MoB4 (molybdenum tetraboride) (P6_3/mmc), (20-21) facet / r²SCAN+rVV10 / workfunction 5.2 eV
TaIrGe (101) surface (Pnma) / r2SCAN / workfunction 4.3 eV
La4Mg7Ge6 (20-1) surface (C2/m) / r2SCAN / workfunction 2.9 eV
AcCuAs2 (112) surface (I4/mmm) / r²SCAN+rVV10 / workfunction 3.6 eV
ScRh5Al7 (130) surface (Imm2) / PBEsol / workfunction 4.4 eV
Ir2FeGa (111) surface (Fm-3m) / r2SCAN / workfunction 4.8 eV
CoB (cobalt monoboride) (Cmcm), (010) facet / r2SCAN / workfunction 4.7 eV
NiPd3Pt2 (P4/mmm), (100) surface / r2SCAN / workfunction 4.8 eV
NbBe3 (01-12) surface (R-3m) / r²SCAN+rVV10 / workfunction 4.2 eV
Ni8Al2Si (102) surface (P4/mmm) / r2SCAN / workfunction 4.4 eV
MgRhGa2 (112) surface (Cmcm) / r2SCAN / workfunction 4.1 eV
CaScHf2N4 (01-15) surface (R-3m) / r2SCAN / workfunction 2.1 eV
Zr4Pt5Sn4 (100) surface (P-43m) / r2SCAN / workfunction 4.1 eV
TiCoSi (210) surface (Pnma) / r2SCAN / workfunction 4.6 eV
YVRu2 (001) surface (P4/mmm) / r2SCAN / workfunction 2.3 eV
Ni2RhGe3 (010) surface (Cmmm), no spin / r2SCAN / workfunction 4.6 eV
HfZr4Ge3 (321) surface (I4/mcm) / r2SCAN / workfunction 3.7 eV
RuIr3O8 (010) surface (Immm) / r2SCAN / workfunction 5.7 eV
Co2SiP (510) surface (C2/m), no spin / r2SCAN / workfunction 5.0 eV
bcc barium metal (211) surface / r2SCAN / workfunction 2.3 eV [observed: Ba (Im-3m): work function 2.49 eV (polycrystal, averaged literature data)]
TiWN3 (011) surface (Cmcm) / r2SCAN / workfunction 5.0 eV
Ti4Tc4Si7 (310) surface (I4/mmm) / r2SCAN / workfunction 4.4 eV
U3Rh4P4 (121) surface (Immm) / r2SCAN / workfunction 3.8 eV
Co2TaGa (111) surface (Fm-3m) / r2SCAN / workfunction 4.8 eV
Hf2Zr2N5H (103) surface (C2) / PBEsol / workfunction 2.6 eV
Ta7B2C6 (10-15) surface (P-3m1) / r2SCAN / workfunction 3.7 eV
Ni2Ga2Ge (01-13) surface (P-3m1), no spin / r2SCAN / workfunction 4.6 eV
MgPd4 (100) surface (P2_13) / r2SCAN / workfunction 4.3 eV
UCo2B2 (112) surface (I4/mmm) / r2SCAN / workfunction 3.6 eV
sudburyite (PdSb) (P63/mmc), (20-21) surface / r²SCAN+rVV10 / workfunction 4.7 eV
ZrAs2 (zirconium diarsenide) (I4/mcm), (101) facet / r2SCAN / workfunction 4.4 eV
Zr5In7Ga5Sn3 (101) surface (F222) / r2SCAN / workfunction 4.1 eV